compound, symmetry, system, theory, remark, highest-frequency Γ mode without LO–TO splitting [1/cm]
Ta₂Zr₂GeSi, P4mm, with the lattice vectors of Ta₂V₂GeSi, DFT (PBEsol), without LO-TO splitting, 482